DFT results

IrAl2 (space group #123), Ag_Ir defect, 1 in 8
functional: PBEsol
density of states within about 0.4 eV of the Fermi level: 0.370 states/eV per atom

body-centered cubic columbium, W_Nb defect, 1 in 32
functional: PBEsol
density of states within about 0.4 eV of the Fermi level: 1.363 states/eV per atom

Ta3HfSe5O3 (space group #25)
functional: r2SCAN
density of states within about 0.4 eV of the Fermi level: 0.256 states/eV per atom

Sn2Ag2Sr (space group #139), neutral Sr_Sn defect, 25-atom cell
functional: LDA
density of states within about 0.4 eV of the Fermi level: 0.347 states/eV per atom

NiCoHfSi2 (space group #119)
functional: PBE
density of states within about 0.4 eV of the Fermi level: 0.602 states/eV per atom
spin polarisation near the Fermi level: -0.23 %
largest spin moment on one atom: 0.529 μB

Ti3TaSi4 (space group Pmmm)
functional: WC
density of states within about 0.4 eV of the Fermi level: 0.582 states/eV per atom

bcc Fe (space group Im-3m)
functional: PBEsol
density of states within about 0.4 eV of the Fermi level: 0.941 states/eV per atom
spin polarisation near the Fermi level: 35.56 %
largest spin moment on one atom: 2.101 μB
experimental value: ordered moment = 2.2 μB (for Fe, polarized neutron diffraction)

MoTiSe4 (space group #187), neutral V_Mo defect, 24-atom cell
functional: rSCAN
density of states within about 0.4 eV of the Fermi level: 0.533 states/eV per atom

Ti3Nb2CN4 (space group Cm)
functional: LDA
density of states within about 0.4 eV of the Fermi level: 0.398 states/eV per atom

Fe2AsI (space group #99)
functional: r2SCAN+rVV10
density of states within about 0.4 eV of the Fermi level: 0.569 states/eV per atom
spin polarisation near the Fermi level: -10.98 %
largest spin moment on one atom: 2.728 μB

Al4Fe2Be5 (space group #12), Zn_Be defect (site 3 of 3), 1 in 15
functional: LDA
density of states within about 0.4 eV of the Fermi level: 0.374 states/eV per atom

MnNiP (space group P-62m), Se substituting for P (next to 3 Mn and 6 Ni), 16.7% Se
functional: vdW-DF-cx
density of states within about 0.4 eV of the Fermi level: 0.698 states/eV per atom
spin polarisation near the Fermi level: -40.19 %
net spin moment of the cell: 13.05 μB
largest spin moment on one atom: 2.279 μB

Ti2CN (space group #166), Se_N defect, 25% Se
functional: PBEsol
density of states within about 0.4 eV of the Fermi level: 0.357 states/eV per atom

WC-type MoN (space group P-6m2), W substituting for Mo, 5.56% W
functional: PBE
density of states within about 0.4 eV of the Fermi level: 0.564 states/eV per atom

C54 titanium disilicide (space group #70), vanadium substitutional on titanium, 12.5% V
functional: PBEsol
density of states within about 0.4 eV of the Fermi level: 0.332 states/eV per atom

Hf4CN2 (space group I4/mmm), O substituting for N, 1 in 10
functional: LDA
density of states within about 0.4 eV of the Fermi level: 0.412 states/eV per atom

HfSrSe6, neutral V_Se defect (13-fold site) in a sheet, 32-atom cell
functional: r2SCAN
remark: doubtful
density of states within about 0.4 eV of the Fermi level: 0.257 states/eV per atom

B2 nickel monoaluminide, Cr_Al defect, 1 in 16
functional: PBE
density of states within about 0.4 eV of the Fermi level: 0.469 states/eV per atom
spin polarisation near the Fermi level: -3.24 %
net spin moment of the cell: 3.685 μB
largest spin moment on one atom: 2.820 μB

cubic Laves phase V2Hf, W_V defect, 1 in 16
functional: r2SCAN
remark: doubtful
density of states within about 0.4 eV of the Fermi level: 1.580 states/eV per atom

V5B2Si T2 phase
functional: PW91
density of states within about 0.4 eV of the Fermi level: 0.462 states/eV per atom

In5AlN2Sb4 (space group Pm), neutral Sb vacancy (site 1 of 4), 24-atom cell
functional: PBE
density of states within about 0.4 eV of the Fermi level: 0.277 states/eV per atom

TiHfCO (space group #160), neutral V_Hf defect, 28-atom cell
functional: PBE
density of states within about 0.4 eV of the Fermi level: 0.329 states/eV per atom

FeCrB4 (space group #187), neutral Cr_Fe defect, 24-atom cell
functional: LDA
density of states within about 0.4 eV of the Fermi level: 0.456 states/eV per atom

Mn3Fe3Ge2 (space group Amm2), Co substituting for Mn (site 1 of 2), 16.7% Co
functional: r2SCAN
density of states within about 0.4 eV of the Fermi level: 0.706 states/eV per atom
spin polarisation near the Fermi level: -27.26 %
net spin moment of the cell: 29.49 μB
largest spin moment on one atom: 2.809 μB

HfZrTiMoSi8 (space group P2)
functional: r2SCAN
density of states within about 0.4 eV of the Fermi level: 0.309 states/eV per atom

PbRuSr2O6 (space group #12)
functional: PBE
density of states within about 0.4 eV of the Fermi level: 0.257 states/eV per atom
spin polarisation near the Fermi level: -35.14 %
energy of mixing from SrRuO3 and SrPbO3 in the Cmcm structure: 20.82 meV/atom

CuAgRh2 (space group #1)
functional: LDA
density of states within about 0.4 eV of the Fermi level: 1.090 states/eV per atom

VTiO4 (space group #113), Nb_V defect, 1 in 4
functional: PBEsol
density of states within about 0.4 eV of the Fermi level: 0.356 states/eV per atom
spin polarisation near the Fermi level: 84.11 %
net spin moment of the cell: 3.998 μB
largest spin moment on one atom: 1.215 μB

L12 Zn3Nb (space group #221)
functional: PBEsol
density of states within about 0.4 eV of the Fermi level: 0.352 states/eV per atom

Ni3Co2Fe3 (space group #115)
functional: SCAN
density of states within about 0.4 eV of the Fermi level: 0.654 states/eV per atom
spin polarisation near the Fermi level: -56.65 %
largest spin moment on one atom: 2.879 μB

hcp Cu (space group P63/mmc), Zn substituting for Cu, under -1.2% of biaxial strain in the (0001) plane, 2.78% Zn
functional: PBE
density of states within about 0.4 eV of the Fermi level: 0.303 states/eV per atom

ordered Sn0.125Si0.875 (space group #156), neutral V_Si defect (site 6 of 7), 32-atom cell
functional: PBEsol
density of states within about 0.4 eV of the Fermi level: 0.174 states/eV per atom